DFT results

r²SCAN gives NiCrSb2 (P63/mmc) (on the lattice of NiWSb2) an electronic density of states near the Fermi level (within about 0.2 eV) of 0.524 states/eV per atom, a DOS spin polarization near EF of -19.57 %, a VRH shear modulus G of 34.30 GPa, a polycrystalline Young's modulus (Hill) of 91.27 GPa, a C11 of 114.3 GPa and a C12 of 65.06 GPa.
HSE06 predicts that vanadium tantalum carbide (V₄TaC₅) (I4/m, tetragonal) has an electronic density of states near the Fermi level (within about 0.2 eV) of 0.415 states/eV per atom.
PBEsol predicts that BaMn₂As₂O (P4/mmm, tetragonal) (parallel spin configuration) has a lattice constant a of 4.028 Å, a density of 6.518 g/cc and an average nearest-neighbor distance ⟨dNN⟩ of 2.399 Å.
LDA predicts that HgHF (P4/nmm, tetragonal) has an electronic density of states near the Fermi level (within about 0.2 eV) of 0.183 states/eV per atom.
HSE06+D3(BJ) predicts that HfVBr6 (P-31m) (spins up-up-down) has a calculated band gap of 2.35 eV.
PBEsol predicts that Na2Hg2CaBi2 (R-3m) (remark: without LO-TO splitting) has a highest Γ-point phonon frequency of 165 cm^-1.
PBEsol predicts that strontium copper manganese fluoride (SrCuMn₂F₈) (Cmmm, orthorhombic) has a formation energy from the elements of -2.48 eV per atom.
r²SCAN+D3(BJ)-ATM predicts that tetragonal Nb₅Ge₃ (+1% biaxial strain in (100), no Poisson relaxation) has an electronic density of states near the Fermi level (within about 0.4 eV) of 0.424 states/eV per atom.